[scalar-relativistic CCSD(T)] an isolated pair of neutral Nb and Ir atoms, lowest electronic state found, classical scattering by the repulsive part of the potential, by centre-of-mass energy (remark: not checked against measurements): σMT(E = 100 eV) = 4.78 Å², σMT(E = 300 eV) = 3.27 Å², σMT(E = 1000 eV) = 1.95 Å², σMT(E = 3000 eV) = 1.09 Å²
[HSE06-D3//r²SCAN+rVV10] SiMe3(OMe) adsorbed on bare Si(100), with buckled dimers (p(2×2)), coverage 0.85 per nm², reacted: split into SiC3H9O (on Si) and CH3 (on Si), 1 C-O bond opened (remark: the same calculation in r2SCAN+rVV10 missed its lab check; other products may be lower): reactive adsorption energy relative to the gas-phase molecule (negative = exothermic) = -4.33 eV